First-principles data

crystal, symmetry, case, method, remark, result
PtZn3, I4/mmm, "(100) surface, 5.6 Å film", PBEsol, -, surface energy σ 1.55 J m⁻²
Be2Hg8Se6TeS3, "C2, no. 5", -, HSE06, -, computed bandgap 0.47 eV
Ta2W3C5, "P-6m2, no. 187", -, vdW-DF-cx, -, "near-Fermi-level density of states (DOS, window half-width ≈ 0.4 eV) 0.421 states/eV per atom"
LaAuZn2In, I-4m2, "(100) surface, 8.7 Å film", r2SCAN+D4+SOC, -, electron work function 3.81 eV
MgMn2Cl6, "C2/m, no. 12", -, HISS, not the ground state, net magnetic moment μ 1.11 Bohr magnetons per atom
Si8C5Ge3, Cm, "P substituting for Ge (site 1 of 3), 1 in 6", r2SCAN, -, substitution energy E_sub -0.77 eV
IrSn2Pb2, "Pnc2, no. 30", -, SCAN+rVV10, -, computed bandgap 0.00 eV
LaYMn2Al6, Fm-3m, -, r2SCAN, -, "near-Fermi-level density of states (DOS, window half-width ≈ 0.4 eV) 0.339 states/eV per atom; G_VRH 54.72 GPa; VRH-averaged elastic modulus E 137.3 GPa; ΔE_mix vs. Pm-3m LaMnAl3 and Pm-3m YMnAl3 3.372 meV atom⁻¹; νH 0.254; longitudinal wave velocity of the polycrystalline aggregate 6.165 km s⁻¹"
Pd3Te4, "C2/m, no. 12", "I_Te defect (4-fold site), substitution level 1/16", v2-sregTM, -, "near-Fermi-level density of states (DOS, window half-width ≈ 0.4 eV) 0.537 states/eV per atom"
MnFeAs, P-62m, "(10-10) surface, 21.4 Å film", r2SCAN, -, surface energy σ 1.34 J m⁻²
Y5SiSe4, "I4/m, no. 87", -, r2SCAN, -, "near-Fermi-level density of states (DOS, window half-width ≈ 0.2 eV) 0.403 states/eV per atom"
Au3Cu, "Pm-3m, no. 221", "Ga_Cu defect, with 12.5% gallium", HSE06, -, "near-Fermi-level density of states (DOS, window half-width ≈ 0.4 eV) 0.252 states/eV per atom"